r²SCAN gives CaCoPtGe2 in I-4m2 an average Bader charge of Ca of 1.43 e, an average Bader charge of Co of 0.03 e, an average Bader charge of Pt of -1.13 e and an average Bader charge of Ge of -0.16 e.

r²SCAN gives CaYGa3O7 in Cmm2 a formation energy per atom of -2.65 eV atom⁻¹.

r2SCAN shifted to the HSE06 gap gives Na4PtSc3O8 in C2/m a calculated onset–gap separation (E_onset − E_gap) of 0.06 eV, an energy at which direct absorption first reaches 10 per micrometre of 2.55 eV, an α_direct at λ = 589 nm of 0.00 per μm and an ideal solar cell efficiency for a 0.5 μm thick absorber with direct absorption only of 7.6 %.

r²SCAN predicts that Zr3Ni7As4 in C2/m has a n(Zr 4d) per atom summed over filled states of 3.2, an occupied Zr 4d band center relative to the Fermi level of -3.06 eV, a n(Ni 3d) per atom summed over filled states of 8.9, an occupied Ni 3d band center relative to the Fermi level of -2.21 eV, a n(As 4s) per atom summed over filled states of 1.5 and an occupied As 4s band center relative to the Fermi level of -12.78 eV.